We ran r2SCAN+SOC on LuPtSn (10-10) [#189] (6.4 Å slab) (remark: doubtful: it includes the strain energy of another functional's geometry) and found that its γ_surf is 1.44 J/m^2. When InBi (101) [#129] (3.5 Å slab) is calculated with vdW-DF3-opt1 (remark: doubtful: it includes the strain energy of another functional's geometry), the γ_surf is 0.50 J/m^2. We ran r²SCAN on CsNaPtAs2 (100) [#63] (13.6 Å slab) and found that its γ_surf is 0.36 J/m^2. We ran PBEsol on YScAuAg (110) [#216] (9.8 Å slab) and found that its γ_surf is 1.12 J/m^2. We ran SG4 on YZn2Ge2 (110) [#63] (7.8 Å slab) (remark: doubtful: it includes the strain energy of another functional's geometry) and found that its γ_surf is 1.31 J/m^2. When Na2ThP2 (10-11) [#164] (10.1 Å slab) is calculated with SevenNet-0 (machine-learned potential), the γ_surf is 0.53 J/m^2. We ran PBEsol on VCoSi (001) [#62] (13.5 Å slab) and found that its γ_surf is 3.33 J/m^2. When the (10-11) surface of V4W [R-3m] (10.6 Å film) is calculated with r2SCAN+SOC, the γ_surf is 3.00 J/m^2. We ran LAK on the (11-20) surface of Ge3SeTe2 [P3m1] (4.1 Å film) (remark: doubtful: it includes the strain energy of another functional's geometry) and found that its γ_surf is 0.15 J/m^2. We ran LDA on L21 TaNi2Al (110) (10.5 Å slab) (remark: doubtful: it includes the strain energy of another functional's geometry) and found that its γ_surf is 2.39 J/m^2. When CdInPS (11-20) [#160] (4.1 Å slab) is calculated with r²SCAN, the γ_surf is 0.48 J/m^2. When Mg2CdS2Se (100) [#36] (6.2 Å slab) is calculated with optB86b-vdW (remark: doubtful: it includes the strain energy of another functional's geometry), the γ_surf is 0.70 J/m^2. We ran PET-OMAD-S (machine-learned potential) on ZrTi2WN2 (010) [#38] (13.8 Å slab) and found that its γ_surf is 1.84 J/m^2. When Ca3Zn2Si4 (001) [#12] (16.2 Å slab) is calculated with r²SCAN, the γ_surf is 1.11 J/m^2. We ran MACE-MPA-0 (machine-learned potential) on Fe5Zn (010) [#65] (17.8 Å slab) and found that its γ_surf is 2.47 J/m^2. When the (10-10) surface of MgCu2 [P63/mmc] (8.5 Å film) is calculated with PET-OMat-S (machine-learned potential), the γ_surf is 1.20 J/m^2. When simple cubic Po (311) (8.0 Å slab) is calculated with PET-MAD-S 1.6 (machine-learned potential), the γ_surf is 0.25 J/m^2. We ran r²SCAN on the (100) surface of La3Cu [Pnma] (3.5 Å film) and found that its γ_surf is 0.99 J/m^2. We ran vdW-DF3-opt1 on MoNi2 (001) [#139] (16.1 Å slab) and found that its γ_surf is 2.53 J/m^2. We ran HISS on Y3Pt2Ni (100) [#11] (10.9 Å slab) (remark: doubtful: it includes the strain energy of another functional's geometry) and found that its γ_surf is 1.14 J/m^2. When the (010) surface of VGaO3 [Cmcm] (12.1 Å film) is calculated with PBEsol (remark: not the ground state), the γ_surf is 0.93 J/m^2. When Sr2AuBi (110) [#225] (13.9 Å slab) is calculated with r²SCAN, the γ_surf is 0.54 J/m^2. When La5P4As (001) [#71] (10.6 Å slab) is calculated with PBEsol, the γ_surf is 1.30 J/m^2. When PdPtGe (11-20) [#156] (6.1 Å slab) is calculated with SevenNet-l3i5 (machine-learned potential), the γ_surf is 1.01 J/m^2.